Calculated properties

Within RPBE//rev-vdW-DF2, the reaction CH3OH* + I* → CH3O* + HI* on the Mo(110) surface (remark: not checked against measurements) is found to have a reaction energy at infinite separation of the adsorbed species of 1.08 eV.
Within optB88-vdW//rev-vdW-DF2, the reaction Ru(cymene)* → Ru* + cymene* on Ru(10-15) (cymene: p-cymene) (remark: this method puts whole depositions too far uphill) is found to have a reaction energy at infinite separation of the adsorbed species of 0.19 eV.